Calculated properties

According to isotropic Eliashberg theory in r2SCAN, cubic Sc2TcRu [Fm-3m] has a superconducting temperature by isotropic Eliashberg theory of 6.7 K.

At the a photodiode's simulation (drift-diffusion from r2SCAN+rVV10 and HSE06, with an input set by hand) level, InSiSe3 [R-3] (wavelength: 470, thickness: 400, diameter: 20, bias: 0.8, gap: HSE06, bands: semilocal, shift: 0.32) (remark: with an input set by hand) shows a photodiode bandwidth of 17.84 GHz, a quantum efficiency at 470 nm of 56 %, a bandwidth-efficiency product of 9.92 GHz and a saturation current density of 4779.3 A/cm².

According to r2SCAN+rVV10, the (20-5) face of monoclinic Rb2HgZn2GeTe6 [C2/c] has a surface energy of 0.31 J/m2.

At the r2SCAN level, rhombohedral Rh3Ir5Sb8Se6S2 [R3] shows a volume of 19.8 Å³/atom.

According to revTPSS, cubic Sc3ZrAu4 [Im-3m] has an energy of formation of -0.69 eV/atom.

At the r2SCAN level, monoclinic Li3Ag5Si4P8 [P2] shows a shear modulus of 36 GPa and a Young's modulus of 94 GPa.

At the r2SCAN level, Cd4Se3S [Pmn21] shows an energy of formation of -0.77 eV/atom.

At the G₀W₀@r2SCAN level, trigonal Ge4S5 [P-3m1] (start: r²SCAN) shows a lifetime of electrons at 2 eV by G0W0 of 14.0 fs, an inelastic mean free path of electrons at 2 eV by G0W0 of 5.9 nm, a lifetime of holes at 2 eV by G0W0 of 5.1 fs, an inelastic mean free path of holes at 2 eV by G0W0 of 2.9 nm and an inelastic mean free path of electrons at 5 eV by G0W0 of 0.9 nm.